Simulation summary

| Formula | System | Method | Remark | Result |
|---|---|---|---|---|
| dimerized Ge(100) (2×1) fully covered by OH/H pairs, one per dimer, with the OH groups in line along one side of the row | Hf atom (bonded to 4 Cl, and to 2 O of the surface) of intact adsorbed HfCl4, coverage 0.78 per nm² | r2SCAN ΔSCF on r2SCAN+rVV10 geometries | not checked against measurements; at best metastable, as a reacted form is lower; less sure for a transition metal in a compound | initial-state part of the Hf 4f7/2 shift (relative to Hf bonded to 4 Cl in gaseous HfCl4) -1.17 eV |
| bare monoclinic HfO2(001) | surface Hf atom (bonded to 6 O, and to O of the adsorbate; 1.2 Å below the adsorbate-free surface's top heavy atom) beside intact adsorbed CoCp(CO)2, coverage 0.95 per nm² | r2SCAN ΔSCF on r2SCAN+rVV10 geometries | its lab check passed, but had no case like this; the surface is metastable, as it has a lower form; a bond of the surface opens; less sure for a transition metal in a compound | initial-state part of the Hf 4f7/2 shift (relative to the substrate's own line) -0.19 eV |